α-cristobalite SiO2(101) with 4.9 single silanols per nm², reaction O-Zr(NEtMe)3* + NH2 → O-Zr(NEtMe)2(NMeCHMe)* + NH3 (hydrogen abstraction by a radical; following O-H* + Zr(NEtMe)4 → O-Zr(NEtMe)3* + HNEtMe; the grafted Zr is bonded to one O and one OH of the surface), 1.63 nm² cell by r²SCAN+rVV10 (remark: the saddle may be that of another motion) => change in the supercell dipole moment along the outward surface normal from the pre-reaction surface to the TS 0.04 e Å
(2×1)-reconstructed Ge(100) surface with each dimer atom capped by a single H, etch step (*Ge)2(*GeH)Ge• + FNO(g) → (*Ge)2(*GeH)GeF + NO(g) (the dangling bond taking F from FNO), 1.28 nm² cell by r²SCAN+rVV10 => shift in the out-of-plane dipole per cell relative to the pre-step surface (positive toward vacuum, after reaction and loss of any volatile product) -0.20 e Å
(2×1)-reconstructed Si(100) surface with each dimer atom capped by a single F, etch step (*Si)2(*SiF)SiF + F2(g) → (*Si)(*SiF)SiF2 + *SiF (F2 breaking the Si-Si back bond; doped with P; P in place of a subsurface Si, two bonds from the site), 1.18 nm² cell by r²SCAN+rVV10 (remark: a state is metallic, and so sensitive to the k-mesh; for very heavy doping, and the dopant's effect is uncertain by about 0.1 eV) => shift in the out-of-plane dipole per cell relative to the pre-step surface (positive toward vacuum, after reaction and loss of any volatile product) -0.06 e Å